amorphous indium gallium zinc oxide with an atomic ratio of In:Ga:Zn = 3:1:1, O atom (neighbours In at 2.04 Å (which has 5 O), In at 2.08 Å (6 O), In at 2.10 Å (4 O); 2.67 Å from the defect) at an O vacancy holding one H (charge -1; as H on metal; the missing O was bonded to 2 In and 2 Zn; nearest metals Zn at 1.7 Å, In at 1.9 Å, Zn at 2.2 Å, In at 2.4 Å and Zn at 3.3 Å) / r2SCAN ΔSCF (remark: not checked against measurements; a learned potential made the glass; it may ionize in a larger cell; metals trap two of the electrons, and in HSE06 such forms are almost never as stable as charge +1; without the cell's charged background, about 0.2 eV higher per unit of positive charge) / ΔEB(O 1s) with respect to the pristine-film O average: -0.57 eV
amorphous indium gallium zinc oxide with an atomic ratio of In:Ga:Zn = 2:1:2, O atom (of a hydroxyl; neighbours Zn at 2.02 Å (which has 5 O), In at 2.33 Å (5 O), In at 2.33 Å (5 O); H at 0.991 Å; 0.99 Å from the defect) at interstitial H (charge -1; as a hydroxyl; nearest metals Zn at 2.5 Å, In at 2.7 Å, In at 2.8 Å, In at 3.0 Å and Zn at 3.1 Å) / r2SCAN ΔSCF (remark: a learned potential made the glass; metals trap two of the electrons, and in HSE06 such forms are almost never as stable as charge +1; includes a lasting rearrangement of the glass; without the cell's charged background, about 0.2 eV higher per unit of positive charge) / ΔEB(O 1s) with respect to the pristine-film O average: 0.59 eV
In-Ga-O in the amorphous phase (In:Ga at. ratio 3:1), O atom (neighbours Ga at 1.91 Å (which has 4 O), In at 2.21 Å (6 O), In at 2.21 Å (5 O), In at 2.25 Å (5 O)), quenched sample no. 8, free of defects / LAK ΔSCF on r2SCAN geometries (remark: not checked against measurements; a learned potential made the glass) / ΔEB(O 1s) with respect to the pristine-film O average: 0.59 eV
low-density a-InGaZnO4 model with ρ = 5.24 g·cm⁻³, O atom (neighbours Ga at 1.75 Å (which has 4 O), Zn at 1.90 Å (4 O), In at 2.16 Å (4 O); 3.3 Å from the defect) at an O vacancy with one H 2.5 Å away (charge -1; as H on metal; the missing O was bonded to 2 In and 2 Zn; the metals nearest to the vacant site are In at 1.7 Å, Zn at 1.8 Å, In at 2.1 Å, Zn at 2.3 Å and Ga at 3.4 Å) / HSE06 ΔSCF on r2SCAN geometries (remark: not checked against measurements; a learned potential made the glass; it may ionize in a larger cell; metals trap two of the electrons, and in HSE06 such forms are almost never as stable as charge +1; without the cell's charged background, about 0.2 eV higher per unit of positive charge) / ΔEB(O 1s) with respect to the pristine-film O average: -0.51 eV
amorphous indium gallium zinc oxide with an atomic ratio of In:Ga:Zn = 2:3:1, O atom (neighbours Ga at 1.87 Å (which has 4 O), In at 2.20 Å (6 O), Zn at 2.22 Å (5 O), In at 2.24 Å (6 O)), quenched sample no. 7, free of defects / r2SCAN ΔSCF (remark: not checked against measurements; a learned potential made the glass) / ΔEB(O 1s) with respect to the pristine-film O average: -0.12 eV
In-Zn-O in the amorphous phase (In:Zn at. ratio 1:2), O atom (of those within 4 Å) whose 1s level changes most at an O vacancy (charge +2) / LAK ΔSCF on r2SCAN geometries (remark: not checked against measurements; a learned potential made the glass; without the cell's charged background, about 0.2 eV higher per unit of positive charge; some sites aren't minima in HSE06; some sites include a lasting rearrangement of the glass) / site-averaged O 1s CLS in 4-fold zinc coordination (5 sites, site BE minus mean O BE in the defect-free film): 0.53 eV
(010)-oriented monoclinic HfO2 between (110)-oriented tungsten electrodes with an additional 5.6 oxygen atoms per square nanometre, O atom (bonded to 3 Hf at 2.02 to 2.12 Å; 2.2 Å from the defect's centre; 3.8 Å into the monoclinic HfO2(010) from the electrode's outer plane) at an O vacancy (1.9 Å into the monoclinic HfO2(010) from the electrode's outer plane) in a stack / PBEsol ΔSCF on r2SCAN geometries (remark: atoms' shifts narrowly missed their lab check; one small model of the interface) / O 1s BE shift vs. the same atom without the defect: 0.26 eV / initial-state O 1s binding energy shift relative to the same atom in the defect-free structure: 0.46 eV / final-state term of ΔEB(O 1s) relative to the same atom in the defect-free model: -0.20 eV
amorphous indium gallium zinc oxide with an atomic ratio of In:Ga:Zn = 10:1:1, O atom (of a hydroxyl; neighbours In at 2.30 Å (which has 6 O), In at 2.31 Å (6 O); H at 0.975 Å; 0.98 Å from the defect) at interstitial H (charge -1; as a hydroxyl; nearest metals In at 2.7 Å, In at 2.8 Å, Zn at 2.9 Å, In at 3.2 Å and In at 3.3 Å) / HSE06 ΔSCF on r2SCAN geometries (remark: a learned potential made the glass; it may ionize in a larger cell; metals trap two of the electrons, and in HSE06 such forms are almost never as stable as charge +1; without the cell's charged background, about 0.2 eV higher per unit of positive charge) / ΔEB(O 1s) with respect to the pristine-film O average: 0.84 eV
α-alumina, Mg-for-Al substitution complexed with a Si-for-Al substitution, charge 0, atom: O with 1 Si at 1.84 Å, 2 Al at 1.84 to 1.89 Å and 1 Mg at 2.11 Å, 1.8 Å from the defect / r2SCAN ΔSCF (remark: such values missed their lab check) / change in oxygen 1s binding energy from its perfect-crystal value: 0.12 eV / initial-state contribution to the O 1s core-level shift relative to the perfect crystal: 0.14 eV / screening contribution to the O 1s binding-energy shift with respect to the pristine crystal: -0.02 eV
In-Ga-O in the amorphous phase (In:Ga at. ratio 2:1), O atom (of a hydroxyl; neighbours In at 2.15 Å (which has 5 O), In at 2.20 Å (6 O), In at 2.25 Å (6 O); H at 0.986 Å; 0.99 Å from the defect) at interstitial H (charge +1; as a hydroxyl; nearest metals In at 2.5 Å, In at 2.7 Å, Ga at 2.7 Å, In at 2.7 Å and In at 2.9 Å) / r2SCAN ΔSCF (remark: a learned potential made the glass; without the cell's charged background, about 0.2 eV higher per unit of positive charge) / ΔEB(O 1s) with respect to the pristine-film O average: 1.87 eV
SH/H-terminated Ge(100)-(2×1) (one of each per dimer, all SH on the same side of the dimer row), O atom (in ClMoO2; bonded to Mo; one of 2 alike) of the adsorbed product of the step S-H* + MoO2Cl2 → S-MoO2Cl* + HCl, θ = 0.78 nm⁻² / PBEsol ΔSCF on r2SCAN+rVV10 geometries (remark: not checked against measurements; the product may have lower forms; less sure, as electrons probably drifted into a level that the hole pulls down) / O 1s binding energy shift relative to O bonded to Mo in gas-phase MoO2Cl2: -2.87 eV
Al2O3 on Ga-terminated GaAs(001), O atom (bonded to 2 Ga at 1.85 to 1.90 Å and 1 Al at 1.89 Å; 1.9 Å from the defect's centre; 0.1 Å into the amorphous Al2O3 from the interface) at a Ga dangling bond (backed by two As and one O) (charge +1; 1.1 Å into the GaAs from the interface) in a stack / r2SCAN ΔSCF on HSE06 geometries (remark: atoms' shifts narrowly missed their lab check; one small model of the interface) / O 1s chemical shift from the average binding energy in the bulk-like region of the amorphous Al2O3 in the absence of the defect: -0.45 eV
In-Zn-O in the amorphous phase (In:Zn at. ratio 2:1), O atom (neighbours Zn at 2.04 Å (which has 4 O), In at 2.07 Å (5 O), In at 2.11 Å (5 O), Zn at 2.15 Å (4 O); 3.03 Å from the defect) at interstitial H (charge -1; as H on metal; nearest metals Zn at 1.6 Å, Zn at 2.4 Å, In at 2.7 Å, In at 3.3 Å and In at 3.4 Å) / LAK ΔSCF on r2SCAN geometries (remark: not checked against measurements; a learned potential made the glass; usually not the lowest form at this charge; without the cell's charged background, about 0.2 eV higher per unit of positive charge) / ΔEB(O 1s) with respect to the pristine-film O average: 0.41 eV
amorphous HfO2 on an amorphous InGaZn4O7 substrate, O atom (bonded to 3 Zn at 1.98 to 2.01 Å and 1 In at 2.22 Å; 3.4 Å from the defect's centre; 3.3 Å into the amorphous InGaZn4O7 from the interface) at an O vacancy with added N (charge -1; 0.9 Å into the amorphous InGaZn4O7 from the interface) in a stack / PBEsol ΔSCF on HSE06 geometries (remark: atoms' shifts narrowly missed their lab check; one small model of the interface) / O 1s BE shift vs. the same atom without the defect: -0.01 eV / initial-state O 1s binding energy shift relative to the same atom in the defect-free structure: -0.02 eV / final-state term of ΔEB(O 1s) relative to the same atom in the defect-free model: 0.01 eV
amorphous HfO2 on amorphous In3GaZn2O8, O atom (bonded to 1 Zn at 1.95 Å and 2 Hf at 2.09 to 2.16 Å; 3.1 Å from the defect's centre; 0.2 Å into the amorphous HfO2 from the interface) at interstitial O (charge -2; 0.8 Å into the amorphous In3GaZn2O8 from the interface) in a stack / r2SCAN ΔSCF on HSE06 geometries (remark: atoms' shifts narrowly missed their lab check; one small model of the interface; includes a wider rearrangement of the stack) / O 1s chemical shift from the average binding energy in the bulk-like region of the amorphous HfO2 in the absence of the defect: -0.25 eV
α-cristobalite SiO2(101) with 4.9 single silanols per nm², O atom (in C3H9O5Si; bonded to O and C) of the adsorbed product of the step O-SiMe(OMe)2* + O3 → O-Si(OMe)2(OOOMe)* (earlier: SiMe(OMe)3 binds at O-H and loses OMe as MeOH), coverage 0.61 per nm² / HSE06 ΔSCF on r2SCAN+rVV10 geometries (remark: not checked against measurements; the product may have lower forms; less sure, as electrons probably drifted into a level that the hole pulls down) / O 1s core-level shift (CLS) from O bonded to O in the free O3 molecule: -1.67 eV
amorphous Al2O3 on an amorphous SiO2 substrate, O atom (bonded to 2 Si at 1.59 to 1.62 Å with an angle of 143°; 3.4 Å from the defect's centre; 1.0 Å into the amorphous SiO2 from the interface) at interstitial H (charge +1; 2.3 Å into the amorphous SiO2 from the interface) in a stack / HSE06 ΔSCF (remark: atoms' shifts narrowly missed their lab check; one small model of the interface; includes a wider rearrangement of the stack) / O 1s BE shift vs. the same atom without the defect: 0.42 eV
clean Mo(110), O atom (in C14H20HfO; bonded to C and Hf) of reacted Hf(MeCp)2Me(OMe) (rearranged), θ = 0.65 nm⁻² / r2SCAN ΔSCF on r2SCAN+rVV10 geometries (remark: not checked against measurements; other products may be lower) / core-level O 1s binding-energy shift (relative to O bonded to C and Hf in gaseous Hf(MeCp)2Me(OMe), after adding the adsorbate-free surface's work function): -0.49 eV / initial-state part of the O 1s shift (relative to O bonded to C and Hf in gaseous Hf(MeCp)2Me(OMe), after adding the adsorbate-free surface's work function): 1.36 eV / final-state (screening) part of the O 1s shift (relative to O bonded to C and Hf in gaseous Hf(MeCp)2Me(OMe), after adding the adsorbate-free surface's work function): -1.85 eV
amorphous Al2O3 on an amorphous InGaZnO4 substrate, O atom (bonded to 1 N at 1.29 Å and 1 In at 2.21 Å with an angle of 122°; bonded to the added N; 4.1 Å into the amorphous InGaZnO4 from the interface) at an O vacancy with added N (charge +4; spin moment 1 μB; 3.4 Å into the amorphous InGaZnO4 from the interface) in a stack / HSE06 ΔSCF (remark: atoms' shifts narrowly missed their lab check; one small model of the interface; the mean of any spin-split line; includes a wider rearrangement of the stack; an unsure alignment; atoms move off their sites; the defect has rebonded away from its first site) / O 1s BE shift vs. the same atom without the defect: 3.31 eV
amorphous SiO2 capacitor with TiN(001) electrodes and 1.7 excess O atoms per nm², O atom (bonded to 2 Si at 1.61 to 1.66 Å with an angle of 138°; 2.4 Å from the defect's centre; 3.7 Å into the amorphous SiO2 from the electrode's outer plane) at an O vacancy (1.9 Å into the amorphous SiO2 from the electrode's outer plane) in a stack / PBEsol ΔSCF on r2SCAN geometries (remark: atoms' shifts narrowly missed their lab check; one small model of the interface) / O 1s BE shift vs. the same atom without the defect: -0.81 eV / initial-state O 1s binding energy shift relative to the same atom in the defect-free structure: -0.38 eV / final-state term of ΔEB(O 1s) relative to the same atom in the defect-free model: -0.43 eV
In-Zn-O in the amorphous phase (In:Zn at. ratio 5:1), O atom (neighbours In at 2.12 Å (which has 5 O), In at 2.12 Å (6 O), In at 2.18 Å (6 O), Zn at 2.32 Å (5 O)), quenched sample no. 7, free of defects / HSE06 ΔSCF on r2SCAN geometries (remark: not checked against measurements; a learned potential made the glass) / ΔEB(O 1s) with respect to the pristine-film O average: -0.28 eV
clean Ru(0001), O atom (bonded to C and Si, and to Ru of the surface; one of 2 alike) of intact adsorbed Si(nPr)(OMe)3, θ = 0.63 nm⁻² / PBEsol ΔSCF on r2SCAN+rVV10 geometries (remark: not checked against measurements) / core-level O 1s binding-energy shift (relative to O bonded to C and Si in gaseous Si(nPr)(OMe)3, after adding the adsorbate-free surface's work function): 0.19 eV
hydroxylated hexagonal La2O3(0001), with 10.0 OH per nm², surface O atom (bonded to 2 La, and to Si of the adsorbate; 0.1 Å above the adsorbate-free surface's top heavy atom) beside reacted SiHCl3 (split into Cl2HSi (on O) and Cl (on La)), coverage 0.83 per nm² / PBEsol ΔSCF on r2SCAN+rVV10 geometries (remark: its lab check passed, but had no case like this; one of several forms of this termination; the surface is metastable, as it has a lower form; the substrate's O line converged slowly; other products may be lower; a little less sure, as it converged slowly) / XPS chemical shift of O 1s from the substrate component: 2.23 eV
bare, unpassivated (001) surface of the monoclinic polymorph of HfO2, O atom (bonded to C; 3.0 Å above the adsorbate-free surface's top heavy atom; one of 3 alike) of intact adsorbed Mo(CO)6, θ = 0.95 nm⁻² / PBEsol ΔSCF on r2SCAN+rVV10 geometries (remark: not checked against measurements; the surface is metastable, as it has a lower form; a bond of the surface opens) / core-level O 1s binding-energy shift relative to O bonded to C in gaseous hexacarbonylmolybdenum: -1.39 eV